First-principles data

r2SCAN+rVV10 run on wurtzite ZnO doped with 33.3% Ca on the cation sites, zero external stress, single Zn32Ca16O48 SQS cell, concerted ferroelectric switching via layered hexagonal geometry (remark: not checked against measurements) finished: transition-state energy for polarization switching, relative to the initial polar state = 51.5 meV per formula unit, end-point energy difference of the switching path (final minus initial) at fixed dopant arrangement = -1.2 meV per formula unit, P_s along c (ΔP/2) = 63.9 μC/cm²
r²SCAN run on polar orthorhombic (Pca21) Hf0.5Zr0.5O2 with Gd on 6.25% of the cation sites and compensating vacancies on 1.56% of the O sites, (001)-oriented film at -1% epitaxial strain, biaxial, one Hf15Zr15Gd2O63 special quasirandom structure, uniform switching through the t-phase (remark: not checked against measurements) finished: transition-state energy for polarization switching, relative to the initial polar state = 48.8 meV per formula unit, end-point energy difference of the switching path (final minus initial) at fixed dopant arrangement = 22.4 meV per formula unit, P_s along c (ΔP/2) = 49.7 μC/cm²
GGA-PBEsol run on wurtzite AlN doped with 25% La on the cation sites, zero stress, single Al36La12N48 SQS, lowest-energy unconstrained switching path found, 48 f.u. reversed (remark: not checked against measurements) finished: transition-state energy for polarization switching, relative to the initial polar state = 47.3 meV per formula unit
DFT-LDA run on polar orthorhombic (Pca21) HfO2 with Ba on 3.12% of the cation sites and compensating vacancies on 1.56% of the O sites, zero stress, single Hf31BaO63 SQS, lowest-energy unconstrained switching path found, 32 f.u. reversed (remark: not checked against measurements) finished: transition-state energy for polarization switching, relative to the initial polar state = 53.8 meV per formula unit
r²SCAN run on wurtzite Al0.83Sc0.17N with In on 12.5% of the cation sites, stress-free, one quasi-random Al34Sc8In6N48 cell, lowest unconstrained path found for polarization reversal in 48 formula units (remark: not checked against measurements) finished: transition-state energy for polarization switching, relative to the initial polar state = 72.6 meV per formula unit
GGA-PBEsol run on polar orthorhombic (Pca21) Hf0.5Zr0.5O2 with Mg on 3.12% of the cation sites and compensating vacancies on 1.56% of the O sites, (001) film at -1% biaxial strain, one quasi-random Zr16Hf15MgO63 cell, uniform polarization reversal with the polar and spacer layers swapping roles (remark: not checked against measurements) finished: transition-state energy for polarization switching, relative to the initial polar state = 55.6 meV per formula unit, end-point energy difference of the switching path (final minus initial) at fixed dopant arrangement = 21.4 meV per formula unit, P_s along c (ΔP/2) = 53.6 μC/cm²
r²SCAN run on polar orthorhombic (Pca21) Hf0.5Zr0.5O2 with Ta on 3.12% of the cation sites and N on 1.56% of the anion sites, zero stress, single Zr16Hf15TaO63N SQS cell, homogeneous polarization switching with polar and spacer layers interchanged (remark: not checked against measurements; another path to the same state is lower) finished: transition-state energy for polarization switching, relative to the initial polar state = 66.6 meV per formula unit
r2SCAN+rVV10 run on polar orthorhombic (Pca21) ZrO2 with Gd on 6.25% of the cation sites and compensating vacancies on 1.56% of the O sites, (001) film, equibiaxial strain -2%, one SQS realization (Zr30Gd2O63), lowest unconstrained path found for polarization switching in 32 f.u. (remark: not checked against measurements) finished: transition-state energy for polarization switching, relative to the initial polar state = 20.1 meV per formula unit
HSE06 on r2SCAN+rVV10 geometries run on polar orthorhombic (Pca21) HfO2 with Nd on 6.25% of the cation sites and compensating vacancies on 1.56% of the O sites, zero stress, single Hf30Nd2O63 SQS cell, homogeneous polarization switching with polar and spacer layers interchanged (remark: not checked against measurements; may be too low, as this method's own top may lie elsewhere; another path to the same state is lower) finished: transition-state energy for polarization switching, relative to the initial polar state = 47.7 meV per formula unit
DFT-LDA run on polar orthorhombic (Pca21) HfO2 with Ca on 3.12% of the cation sites and compensating vacancies on 1.56% of the O sites, (001) film at +1% biaxial strain, one quasi-random Hf31CaO63 cell, uniform polarization reversal with the polar and spacer layers swapping roles (remark: not checked against measurements) finished: transition-state energy for polarization switching, relative to the initial polar state = 38.8 meV per formula unit, end-point energy difference of the switching path (final minus initial) at fixed dopant arrangement = 16.8 meV per formula unit, P_s along c (ΔP/2) = 50.2 μC/cm²
r²SCAN run on polar orthorhombic (Pca21) ZrO2 with Mg on 3.12% of the cation sites and compensating vacancies on 1.56% of the O sites, film orientation (001), biaxial strain +3%, one Zr31MgO63 SQS, switching path: uniform, via Pbcm, oxygen through the cation planes (remark: not checked against measurements) finished: transition-state energy for polarization switching, relative to the initial polar state = 164.2 meV per formula unit, end-point energy difference of the switching path (final minus initial) at fixed dopant arrangement = 0.1 meV per formula unit, P_s along c (ΔP/2) = 76.1 μC/cm²
DFT-LDA run on polar orthorhombic (Pca21) ZrO2 with Sc on 6.25% of the cation sites and compensating vacancies on 1.56% of the O sites, (001)-oriented film at +1% epitaxial strain, biaxial, one Zr30Sc2O63 special quasirandom structure, uniform switching through the t-phase (remark: not checked against measurements) finished: transition-state energy for polarization switching, relative to the initial polar state = 31.4 meV per formula unit, end-point energy difference of the switching path (final minus initial) at fixed dopant arrangement = 4.0 meV per formula unit, P_s along c (ΔP/2) = 49.5 μC/cm²
r2SCAN+rVV10 run on polar orthorhombic (Pca21) HfO2 with Y on 12.5% of the cation sites and F on 6.25% of the anion sites, zero external stress, single Hf28Y4O60F4 SQS cell, concerted ferroelectric switching by O migration across the cation layers via Pbcm (remark: not checked against measurements) finished: transition-state energy for polarization switching, relative to the initial polar state = 153.7 meV per formula unit, end-point energy difference of the switching path (final minus initial) at fixed dopant arrangement = 10.5 meV per formula unit, P_s along c (ΔP/2) = 63.7 μC/cm²
GGA-PBEsol run on La-doped, O-deficient Pca2_1 ZrO2 with La on 6.25% of cation sites and O vacancies on 1.56% (charge-compensating) plus 1.56% (uncompensated) of the O sites, zero external stress, single Zr30La2O62 SQS cell, concerted ferroelectric switching by O migration across the cation layers via Pbcm (remark: not checked against measurements; an electronic state is unsure; a structure wasn't relaxed in its final electronic state; sensitive to the k-mesh or electronic state) finished: transition-state energy for polarization switching, relative to the initial polar state = 113.8 meV per formula unit, end-point energy difference of the switching path (final minus initial) at fixed dopant arrangement = -0.1 meV per formula unit
HSE06 on r2SCAN+rVV10 geometries run on Pca2₁ ZrO2 with 3.12% Ge on the cation sites, zero stress, single Zr31GeO64 SQS, lowest-energy unconstrained switching path found, 32 f.u. reversed (remark: not checked against measurements) finished: transition-state energy for polarization switching, relative to the initial polar state = 15.7 meV per formula unit
r2SCAN+rVV10 run on polar orthorhombic HfO2 (space group Pca2₁), (111) film, in-plane biaxial strain -2%, best (lowest) unconstrained path found for reversing P in 32 f.u. (remark: not checked against measurements) finished: transition-state energy for polarization switching, relative to the initial polar state = 29.3 meV per formula unit